At the rev-vdW-DF2 level, a neutral selenium-on-sulfur antisite defect (Se_{S}) (site 7 of 7) in Mo3S7SeW (Cm) (24-atom host supercell) shows a calculated largest eigenvalue gap in the neighborhood of the Fermi level of 0.818 eV and a calculated E_gap (HOMO-LUMO) of 0.818 eV.
According to TM, a neutral boron interstitial (B_{i}) in HfN2Sc (P63/mmc) (32-site supercell, all Δμ = 0 relative to the elemental phases) (remark: doubtful: it includes the strain energy of another functional's geometry) has an E_f of 3.96 eV.
At the r2SCAN+D3(BJ) level, silicon incorporated on the antimony sublattice (Si_{Sb}) (site 2 of 3) in SSb3Te2 (P-3m1) (site fraction 1/18) shows an a of 4.160 Å, a unit cell dimension c of 23.87 Å, an average distance from the impurity site to the 6 nearest atoms of 2.700 Å and an atomic volume change ΔΩ/Ω0 of -1.143 %.
According to SOGGA, Sc substituting for Pt in Pt2B (P63/mmc) (1 in 16) (remark: doubtful: it includes the strain energy of another functional's geometry) has a ΔE_sub of -2.05 eV.